Calculated properties

[r²SCAN+rVV10] bare wurtzite ZnO(10-10), Cl atom (bonded to 2 Zn of the surface) of the adsorbed product of the step MoO2Cl2 → MoO2Cl* + Cl*, coverage 0.75 per nm² (remark: the product may have lower forms): shortest bond length Cl-Zn (to the surface) = 2.33 Å, longest bond length Cl-Zn (to the surface) = 2.35 Å, height above the adsorbate-free surface's top heavy atom = 1.7 Å
[transition-state theory on rev-vdW-DF2//r²SCAN+rVV10] clean tungsten (110) surface, reaction [C5H14NSi]* + Hf(MeCp)2Me(OMe) → Me* + [C5H14NSi]Hf(MeCp)2(OMe)* (Hf(MeCp)2Me(OMe) = methoxo(methyl)bis(methylcyclopentadienyl)hafnium) at a full inhibitor layer of (dimethylamino)trimethylsilane (bound by SiMe3(NMe2) → SiC5H14N* + ½ H2; 2.0 per nm²), 1.48 nm² cell, gas at 10 Pa (remark: not checked against measurements; from a constrained structure, not a true saddle; other bonds change too; with estimated vibrations): log10 of the net rate per site in s⁻¹, ignoring competing reactions (150 °C) = -24.0, log10 of the net rate per site in s⁻¹, ignoring competing reactions (250 °C) = -20.4, log10 of the net rate per site in s⁻¹, ignoring competing reactions (350 °C) = -18.0
[HSE06 ΔSCF on r²SCAN geometries] amorphous InGaZnO4 of low density (4.75 g/cm³), Ga atom (neighbours O at 1.82, 1.83, 1.84 and 1.88 Å; nearest metal Ga at 2.88 Å), defect-free, quenched sample 1 (remark: not checked against measurements; a learned potential made the glass): core-level Ga 2p binding-energy shift (relative to its element's mean in the defect-free film) = -0.30 eV
[HSE06 (relaxed in HSE06)] O-vacancy defect in a-In-Ga-Zn-O of metal composition In:Ga:Zn = 2:1:2 (atomic), 161-atom sample no. 7, Fermi level at the conduction band minimum, against ½O2 (remark: a learned potential made the glass; not checked against measurements): formation energy at the most stable site (charge 0) = 2.13 eV
[binary-encounter-Bethe (BEB) theory on Hartree-Fock orbitals with an ωB97M-V threshold] gaseous Ir(MeCp)(C2H4)2, name: bis(ethylene)(methylcyclopentadienyl)iridium (remark: not checked against measurements; Hartree-Fock's electronic state may differ from DFT's): total electron-impact ionization cross section at 8 eV = 0.143 Å², total electron-impact ionization cross section at 10 eV = 0.825 Å², total electron-impact ionization cross section at 12 eV = 2.36 Å², total electron-impact ionization cross section at 15 eV = 5.35 Å², total electron-impact ionization cross section at 20 eV = 11.5 Å², total electron-impact ionization cross section at 30 eV = 20.8 Å²
[r2SCAN meta-GGA] amorphous multicomponent oxide with In, Ga and Zn cations in a mole ratio of 5:1:3, nearest metal to an H on metal at interstitial H (charge -1) (remark: such values missed their lab check; a learned potential made the glass; some sites include a lasting rearrangement of the glass; most sites probably have a lower form): size of the quadrupole coupling C_Q of ⁶⁷Zn (mean over 7 sites where that is Zn) = 18.8 MHz, size of the quadrupole coupling C_Q of ⁶⁷Zn (lowest of 7 sites where that is Zn) = 8.2 MHz, size of the quadrupole coupling C_Q of ⁶⁷Zn (highest of 7 sites where that is Zn) = 32.3 MHz, scatter (1σ) of the size of the quadrupole coupling C_Q of ⁶⁷Zn (over 7 sites where that is Zn) = 8.4 MHz, size of the quadrupole coupling C_Q of ⁶⁷Zn (mean over the 3 sites where it's bonded to 3 O and 1 H) = 15.1 MHz, size of the quadrupole coupling C_Q of ⁶⁷Zn (mean over the 4 sites where it's bonded to 4 O and 1 H) = 21.5 MHz
[r²SCAN+rVV10//rev-vdW-DF2] elementary step Al(N(CH₃)₂)3* + RuCl₄* → Al(N(CH₃)₂)3Cl* + RuCl₃* over RuAl(100) with Al termination (remark: the same calculation in rev-vdW-DF2 missed its lab check; the barrier may be too low, as DFT didn't follow the whole path; a lower minimum lies just before the saddle; only an estimate, as no saddle converged): activation barrier from the separately adsorbed reactants = 0.54 eV
[r²SCAN+rVV10] adsorbate-free Co(0001), Mo atom (in Cl2MoO; bonded to O and 2 Cl, and to 2 Co of the surface) of the adsorbed product of the step MoO2Cl2 → MoOCl2* + O*, coverage 1.19 per nm² (remark: the product may have lower forms): bond length Mo-O = 1.80 Å, shortest bond length Mo-Cl = 2.27 Å, longest bond length Mo-Cl = 2.35 Å, shortest bond length Mo-Co (to the surface) = 2.21 Å, longest bond length Mo-Co (to the surface) = 2.73 Å, height above the adsorbate-free surface's top heavy atom = 2.0 Å
[DFT (PBEsol)] a single Rh adatom on Rh(111) under 3% of biaxial compression (remark: not checked against measurements): hopping diffusion barrier in the easiest direction = 0.160 eV
[r²SCAN+rVV10] a 5-atom Al cluster on bare θ-TaN(0001), ending in Ta, lowest form found, unreacted with the surface (remark: this method missed its lab check; a larger cell may hold a lower, longer shape; the program warned about an electronic state; the slab's magnetism may be an artefact): binding energy per atom against isolated adatoms (positive if bound) = 0.45 eV, energy to detach one atom as an isolated adatom = 0.97 eV, energy per atom relative to the bulk metal = -0.89 eV, binding energy per atom against free atoms (positive if bound) = 4.63 eV, energy to split into adsorbed clusters of 3 and 2 atoms = 1.18 eV
[RPBE//rev-vdW-DF2] Si₃H₈ adsorbed on the Si-terminated NiSi₂(111) surface (remark: the same calculation in rev-vdW-DF2 missed its lab check): adsorption energy (negative if bound) = 0.29 eV, formation energy (against SiH4(g) and H2(g)) = 0.49 eV
[RPBE + defect scattering theory] molybdenum disilicide (MoSi₂) [I4/mmm], substitutional iron impurity at the molybdenum site (FeMo) (remark: not checked against measurements; only the initial slope, as a whole at.% may add far less; the functionals differ widely): residual resistivity in the dilute limit (averaged over directions) = 45.8 μΩ cm per at.%
[r²SCAN+rVV10//rev-vdW-DF2] reaction RuO(tmm)* → RuO* + tmm* on Ru(0001), tmm: trimethylenemethane (remark: the same calculation in rev-vdW-DF2 missed its lab check): activation barrier from the adsorbed reactant = 0.87 eV
[ωB97M-V//ωB97X-D3(BJ)] gas-phase dissociative ionization e⁻ + Zr(MeCp)2(OMe) → Zr(MeCp)(OMe)⁺ + MeCp + 2 e⁻ (remark: not checked against measurements): thermochemical threshold energy at 0 K = 9.97 eV
[PBEsol ΔSCF on r²SCAN geometries] bixbyite In2O3 [Ia-3], F on O's site next to Zn on In's site, charge 0, on the In site with 6 O at 2.13 to 2.23 Å, atom: Zn with 5 O at 2.04 to 2.23 Å and 1 F at 2.61 Å, part of the defect (remark: such values missed their lab check, which had only other elements): core-level Zn 2p binding-energy shift (relative to Zn on In's site at charge -1) = 0.57 eV
[ωB97X-D3(BJ)] gaseous WFCl4⁺, singlet, cation of: tetrachlorofluorotungsten: Hirshfeld charge on the W atom = 0.75 e, Hirshfeld charge on the F atom = -0.12 e, least positive Hirshfeld charge on one Cl atom = 0.05 e, most positive Hirshfeld charge on one Cl atom = 0.11 e